Simulation summary

1. KTlGeSeS2 in P-1: r²SCAN+rVV10 mh* (11° from a) 0.58 m_e, hole effective mass mh* at 25° from [010] 1.8 m_e, hole eff. mass (18° from ab-plane normal) 3.3 m_e
2. RbGaAl2Cl8 in R-3: r²SCAN+rVV10 effective mass of holes in the a–b plane 4.6 m_e
3. orthorhombic cesium perrhenate: r2SCAN b-axis hole mass mh,b 9.9 m_e, hole effective mass along the a axis 37 m_e, hole mass parallel to the c-axis 38 m_e
4. RbTl2TiBr6 in P-1: r²SCAN+U+rVV10 mh* at 6° from [110] 1.7 m_e, mh* at 6° from [1−10] 2.8 m_e, hole eff. mass (6° from ab-plane normal) 14 m_e
5. K2HgUI6 in R3: r²SCAN+U effective mass of holes in the a–b plane 1.3 m_e, hole mass parallel to the c-axis 1.9 m_e
6. NaAgGaCl5 in C2/c: r²SCAN+rVV10 mh* at 9° from [101] 7.8 m_e, b-axis hole mass mh,b 13 m_e, mh* at 9° from [10−1] 26 m_e
7. KAcTe2 in P63/mmc: r²SCAN+rVV10 effective mass of holes in the a–b plane 1.8 m_e, hole mass parallel to the c-axis 0.42 m_e
8. PbS in P63/mmc: r²SCAN+rVV10 effective mass of holes in the a–b plane 0.22 m_e, hole mass parallel to the c-axis 0.046 m_e; vs measured: PbS (Fm-3m): hole mass 0.1 m_e, hole mass 0.1 m_e (approximate)
9. Ca2YSbO6 in R3: r2SCAN effective mass of holes in the a–b plane 5.2 m_e, hole mass parallel to the c-axis 10 m_e
10. CuZnSi4O10 in P4/ncc: r2SCAN effective mass of holes in the a–b plane 14 m_e
11. RbLiCe2S4 in Cmcm: r²SCAN+rVV10 hole effective mass along the a axis 26 m_e
12. CsCo2ScCl8 in C2/m: r²SCAN+U+rVV10 mh* at 16° from [101] 4.8 m_e, b-axis hole mass mh,b 18 m_e, mh* at 21° from [10−1] 23 m_e
13. Ag2PbP2O7 (silver lead pyrophosphate) in P-1: r2SCAN hole eff. mass (8° from bc-plane normal) 3.8 m_e, hole effective mass mh* at 8° from [010] 7.7 m_e, hole eff. mass (7° from ab-plane normal) 22 m_e
14. AgCu2TaS4 in P-42m: r2SCAN effective mass of holes in the a–b plane 1.3 m_e, hole mass parallel to the c-axis 0.68 m_e
15. KFeInF6 in C2/c: r²SCAN+U hole effective mass along the a axis 48 m_e
16. Ag3TcCl7 in Cm: r²SCAN+rVV10 b-axis hole mass mh,b 1.8 m_e, mh* at 10° from [101] 3.9 m_e, mh* at 7° from [10−1] 6.3 m_e